Computed values

the reaction CH3CHCH2* → CH2CHCH2* + H* on Co(0001) by r2SCAN+rVV10//rev-vdW-DF2 (remark: the same calculation in rev-vdW-DF2 missed its lab check) → activation energy from the adsorbed reactant 0.69 eV, transition-state energy relative to the gas-phase reactant -0.66 eV
decomposition of surface-bound CH3C(CH2)OH to surface-bound CH3C(CH)OH and hydrogen adatom on Rh(111) by RPBE//rev-vdW-DF2 → activation energy from the adsorbed reactant 0.46 eV, transition-state energy relative to the gas-phase reactant 0.36 eV
amorphous In-Ga-Zn-O (In:Ga:Zn = 4:1:1), O atom (neighbours In at 2.08 Å (which has 5 O), In at 2.16 Å (6 O), In at 2.17 Å (6 O), In at 2.50 Å (6 O)), defect-free, quenched sample 2, 1 eV broadening, energy scale calibrated to ZnO's measured peak by r2SCAN with a full core hole (remark: not checked against measurements; a learned potential made the glass) → absolute height of the 1st of 2 peaks in the oxygen K-edge absorption spectrum 0.99 Mb, O K-edge absorption cross section at the 2nd of 2 peaks 0.76 Mb
Q³ α-cristobalite SiO2(101) surface (4.9 SiOH nm⁻²), band of the bend of CH bonded to two C and Ru (mixed with the Si-O stretch of OH bonded to Ru and Si; the 5th highest in wavenumber of 5 such; 7 modes per cell) at the reacting site after the step O-H* + RuCp2 → O-Ru(C5H5)* + CpH, 1.6 nm² cell by r2SCAN+rVV10 (remark: such values missed their lab check in r2SCAN+rVV10; the product may have lower forms) → position of the band's lowest-lying mode in the harmonic approximation 818 cm-1, harmonic wavenumber of the highest mode in the band 903 cm-1, harmonic wavenumber for polarization perpendicular to the surface 857 cm-1, harmonic wavenumber ν̃ probed by an in-plane electric field 852 cm-1
wurtzite AlN, missing N atom next to an interstitial H atom (V_{N}–H_{i}), charge +1, spin 1/2, about C1 symmetry, nucleus: Al with 3 N at 1.85 to 1.89 Å, with the most spin by PBEsol on HSE06 geometries (remark: this charge is never the stable one) → ²⁷Al quadrupolar coupling constant 14.4 MHz, integrated spin magnetization in the atom's Voronoi volume 0.224 electrons
CuCp adsorbed on Al-terminated θ-CuAl2(001) by r2SCAN+rVV10//rev-vdW-DF2 (remark: the same calculation in rev-vdW-DF2 missed its lab check) → formation energy referenced to solid Cu and gas-phase CH4 and H2 6.00 eV
the gas-phase dissociation Si(OH)2(OEt)2⁺ → Si(OH)2(OEt) + OEt⁺ (rearranged) by ωB97M-V//ωB97X-D3(BJ) (remark: not checked against measurements) → dissociation energy at 0 K 2.09 eV
Al2O3 on the In-terminated InP(001) surface, O atom (bonded to 1 Al at 1.82 Å and 2 In at 2.11 to 2.17 Å; 0.8 Å into the amorphous Al2O3 from the interface) in a stack by HSE06 (remark: one small model of the interface) → ground-state IAO charge of O -0.84 e
Hf in place of one Si atom in the top plane of the Si-terminated MnP-type RhSi(011) surface, axes b < a < c by rev-vdW-DF2 → height h of Hf above the top atoms of the bare surface 0.55 Å, distance of Hf from the ideal lattice position 0.55 Å, nearest-neighbor Hf–Rh distance 2.58 Å, nearest-neighbor Hf–Si distance 2.83 Å, QTAIM charge of Hf 1.32 e, largest shift in a host atom's position 0.15 Å
amorphous In-Ga-Zn-O (In:Ga:Zn = 1:3:2), Ga atom (bonded to 4 O at 1.81 to 1.88 Å), defect-free, quenched sample 1 by HSE06 on r2SCAN geometries (remark: such values missed their lab check; a learned potential made the glass) → quadrupole interaction constant C_Q of the ⁷¹Ga nucleus 12.2 MHz
aqueous-phase Si–C scission by HF in the Si(CH2SiH3)(OH)2-CH2SiH3 cluster model of SiC or SiCO, 3 further explicit waters, etchant at 1 mol/L, dissociative path by ωB97M-V/SMD//B3LYP-D4 (remark: this method missed its lab check) → Gibbs energy of activation at 25 °C taken as the largest increase from the reactants or any preceding minimum 147.9 kJ/mol, per-bond log10 TST rate (rate in s⁻¹) for 1 M etchant at T = 25 °C -13.1, log10 of the bimolecular Eyring rate constant per bond (L mol⁻¹ s⁻¹, 25 °C, dilute limit) -13.1
amorphous In-Ga-Zn oxide (In:Ga:Zn = 1:3:6), Zn atom (bonded to 4 O; 2.54 Å from the defect) at an O vacancy (charge +2; the missing O was bonded to 4 Zn; nearest metals Zn at 2.2 Å, Zn at 2.3 Å, Zn at 2.5 Å, Zn at 2.6 Å and Zn at 2.7 Å) by r²SCAN (remark: not checked against measurements; a learned potential made the glass; without the cell's charged background, about 0.2 eV higher per unit of positive charge; with the core hole its sign may differ) → initial-state chemical shift of the Zn 1s binding energy from its mean in the defect-free film 0.69 eV, initial-state Zn 1s core-level shift (CLS) from the same atom's binding energy in the pristine structure 0.66 eV
diamond cubic Si in Fd-3m, interstitial Ta, net spin 2 μB at charge +1 and 1 μB at charge 0 by r²SCAN (remark: the spin is unsure; from an extrapolated curve; such barriers missed their lab check, and real ones can be far lower) → classical barrier for electron capture at charge state +1 (configuration-coordinate diagram) 0.53 eV, classical barrier for hole capture at charge state 0 (configuration-coordinate diagram) 0.33 eV
the reaction CHCO* → CH* + CO* on Ru(10-15) by RPBE//rev-vdW-DF2 → activation energy from the adsorbed reactant 0.25 eV
fragmentation of surface-bound MoO(HCl)N into surface-bound MoON and HCl on the (001) face of beta-Mo2N terminated by molybdenum and nitrogen by RPBE//rev-vdW-DF2 (remark: this method puts whole depositions too far uphill) → reaction energy with each species adsorbed separately 0.20 eV
3C-SiC in F-43m, Be atom occupying a Si lattice site (Be_{Si}), in its lowest form at each charge by r²SCAN (remark: not checked against measurements) → Ω_rel for q = -2 with EF at the valence-band maximum -0.4 Å^3, relaxation volume at charge -2, Fermi level at the bottom of the conduction band 0.5 Å^3, strain derivative of the defect formation energy, dE_f/dε, for biaxial tension in the (001) plane, q = -2, EF at the VBM 8 meV/%, strain derivative of the defect formation energy under uniaxial tension along [110], charge state -2, Fermi level at the VBM 4 meV/%
a free-standing (111) film of 5 cation layers cut from monoclinic (P21/c) Hf0.5Zr0.5O2, Hf and Zr in alternate planes, with 4 × (O replaced by NH) on each face per 49 Å² cell by r2SCAN+rVV10 (remark: not checked against measurements; sensitive to the arrangement of H) → ⟨dM–O⟩ for μ_2-O at the higher-E_vac surface 2.00 Å, average net Bader charge of O with 2 cation neighbors at the face with the higher E_vac -1.29 e, ⟨dM–O⟩ for μ_3-O at the higher-E_vac surface 2.13 Å, average net Bader charge of O with 3 cation neighbors at the face with the higher E_vac -1.32 e, ⟨dM–O⟩ for μ_4-O at the higher-E_vac surface 2.22 Å, average net Bader charge of O with 4 cation neighbors at the face with the higher E_vac -1.34 e
F at the coincidence interface of Ir(111) with TiN(001), one solute atom per 1.02 nm², matched at 16:11 surface cells, rotated by 4.3°, TiN strained by 3.6% and 0.3% by r²SCAN (remark: not checked against measurements; an idealized interface, with no sites tried inside the TiN) → ΔE_seg^s, bulk Ir substitutional site → TiN fracture surface (negative if segregation is favored) -6.28 eV
isolated system of one neutral rubidium atom and one neutral lead atom, lowest electronic state found, relative to the separate atoms by scalar-relativistic r2SCAN (remark: not checked against measurements) → interaction energy at a separation of 0.8 Å 705.0 eV, interaction energy at a separation of 0.9 Å 438.0 eV, interaction energy at a separation of 1 Å 279.4 eV
amorphous In-Zn oxide (In:Zn = 2:1), H atom (neighbours Zn at 1.74 Å (which has 3 O), In at 1.90 Å (5 O); nearest O at 2.46 and 2.48 Å) at an O vacancy holding one H (charge -1; as H on metal; the missing O was bonded to 3 In and 1 Zn; nearest metals Zn at 1.8 Å, In at 1.8 Å, In at 2.2 Å, Zn at 2.9 Å and In at 3.2 Å) by HSE06 on r2SCAN geometries (remark: such values missed their lab check, which had only other elements; a learned potential made the glass; it may ionize in a larger cell; metals trap two of the electrons, and in HSE06 such forms are almost never as stable as charge +1) → ²H quadrupolar coupling constant (C_Q) 0.055 MHz, electric-field-gradient (EFG) asymmetry η 0.38
baddeleyite-type HfO2, Ti atom occupying a Hf lattice site (Ti_{Hf}), net spin 1 μB at charge -1 and 2 μB at charge -2 by r²SCAN (remark: this method missed its lab check) → (-/2-) defect level above the top of the valence band 4.44 eV, (-/2-) defect level below the bottom of the conduction band 0.14 eV
ZrB2 in P6/mmm, Al migration by the interstitial mechanism by r²SCAN (remark: not checked against measurements; a lower path may be missing) → migration barrier in all three dimensions 4.29 eV, direct interstitial hopping barrier (no intermediate substitutional configuration) 0.64 eV
gas-phase dissociative electron attachment e⁻ + Ta(NtBu)H → Ta(NtBu)⁻ + H by B2GP-PLYP-D3(BJ)//ωB97X-D3(BJ) (remark: not checked against measurements; a ground state's spin is unsure; lacks the spin-orbit correction; spin-contaminated) → thermochemical threshold at 0 K 2.21 eV
gaseous SnMe3Br, name: bromotrimethyltin by ωB97M-V//ωB97X-D3(BJ) → Sn 5p contribution to the orbital occupied by the extra electron at the optimized anion geometry 37 %, Sn 5s contribution to the orbital occupied by the extra electron at the optimized anion geometry 20 %, Br 4p contribution to the orbital occupied by the extra electron at the optimized anion geometry 18 %, C 2p contribution to the orbital occupied by the extra electron at the optimized anion geometry 12 %, H 1s contribution to the orbital occupied by the extra electron at the optimized anion geometry 4 %, RMS radius of the excess-electron orbital in the relaxed anion 2.3 Å
aqueous [Ta(H2NSO3)(OH)4(H2O)] complex, distorted octahedral, singlet, ligand bound by 1 sulfuryl O; ligand, in any protonation state: sulfamate by ωB97M-V/SMD//B3LYP-D4 with no outer waters → Wiberg bond order from Ta to the ligand's sulfuryl O 0.35, lowest Ta–hydroxide bond order (Wiberg) 0.91, maximum Ta–OH Wiberg bond index 0.99, Ta–O(H2O) WBI 0.32
surface-bound IrO(hfacac) on Ir(211), hfac: hexafluoroacetylacetonate by rev-vdW-DF2 → Bader charge on the adsorbate (net) -1.03 e, ΔΦ_ads at an area of 1.82 nm² per adsorbate 0.24 eV, maximum harmonic vibrational wavenumber of the adsorbate 3070 cm-1
rupture of the silicon–oxygen bond of the low-k organosilicate model compound Si(CH3)2F-OSiH3 by HF in an aqueous medium, 3 further explicit waters, etchant at 1 mol/L, associative path by ωB97M-V/SMD//B3LYP-D4 (remark: this method missed its lab check) → electronic part (gas phase) of the Gibbs activation barrier at 25 °C 48.9 kJ/mol, continuum solvation component of the Gibbs free energy barrier at 25 °C -31.2 kJ/mol, zero-point correction to the Gibbs free energy barrier at 25 °C 1.7 kJ/mol, thermal enthalpy term in the activation free energy at 25 °C 0.9 kJ/mol, entropic barrier −TΔS‡ at 25 °C 48.5 kJ/mol
wurtzite ZnO, missing Zn atom (V_{Zn}), charge -1, spin 1/2, about Cs symmetry, nucleus: Zn with 4 O at 1.96 to 1.98 Å, 4.82 Å from the atom with the most spin, mean of 2 alike by HSE06 (remark: the sign means little, as η is near 1) → zinc-67 nuclear quadrupole coupling constant (NQCC) 2.83 MHz, EFG asymmetry (Vxx − Vyy)/Vzz 0.99
gas-phase ion-pair formation e⁻ + Zr(NMe2) → Zr⁺ + NMe2⁻ + e⁻ by ωB97M-V//ωB97X-D3(BJ) (remark: not checked against measurements; a ground state's spin is unsure; an atom's spin-orbit lowering may be too small) → thermochemical threshold at 0 K 9.51 eV
amorphous In-Ga-Zn-O (In:Ga:Zn = 1:1:2), O atom (bonded to 1 In, 1 Ga and 1 Zn at 1.81 to 2.22 Å), defect-free, quenched sample 1 by r²SCAN (remark: such values missed their lab check; a learned potential made the glass) → ¹⁷O quadrupolar coupling constant C_Q 4.48 MHz, electric-field-gradient (EFG) asymmetry η 0.80
monoclinic (P21/c) Hf0.5Zr0.5O2 with Al on 6.25% of the cation sites and compensating vacancies on 1.56% of the O sites, clamped to the polar phase's (001) plane at -1% biaxial strain, in its own lowest orientation, one quasi-random Hf15Zr15Al2O63 cell by r2SCAN+rVV10 → average QTAIM atomic charge of Al 2.59 e, average QTAIM atomic charge of Hf 2.71 e, average QTAIM atomic charge of Zr 2.68 e, average QTAIM atomic charge of O -1.37 e
TaN in P-6m2, WC-type structure, under a constant hydrostatic pressure of 8 GPa, in shear on (0001) along [1-100], other stresses relaxed, stress and strain counted from the hydrostatic state by r²SCAN → shortest interatomic distance d(Ta–N) at the highest stress for pairs that were neighbours before straining 2.1 Å, largest separation of initially neighbouring tantalum and nitrogen atoms at the highest stress reached 2.53 Å